First-principles data

* Rb$_2$KCrF$_6$ [No. 225]: r2SCAN+U ρ$_{calc}$ 3.65 g/cm3, decomposition energy ΔE$_d$ (compound minus competing phases) -38 meV atom⁻¹
* Y$_2$Ni$_2$Ir$_2$P$_3$ [No. 119]: r2SCAN meta-GGA net magnetic moment μ 0.0 μ_B/atom
* AgGdCuI5 [Cc]: r2SCAN meta-GGA ρ$_{calc}$ 5.40 g/cm3, decomposition energy ΔE$_d$ (compound minus competing phases) 27 meV atom⁻¹, cohesive energy 3.05 eV/atom
* Ti$_2$VAs$_2$ [No. 139]: r2SCAN meta-GGA volume 16 Å³ per atom
* TlAgTe [R-3m]: r2SCAN+rVV10 ρ$_{calc}$ 8.27 g/cm3, decomposition energy ΔE$_d$ (compound minus competing phases) 74 meV atom⁻¹, cohesive energy 2.84 eV/atom
* MgZr$_2$N$_2$Cl$_4$ [No. 164]: HSE06 hybrid DFT theoretical E$_g$ (direct) 3.17 eV
* tetragonal scheelite BiVO$_4$: DD-r2SCANH with spin-orbit coupling theoretical energy gap 3.3 eV
* NdTl [No. 63]: GGA-PBE formation energy from the elements -0.4 eV/atom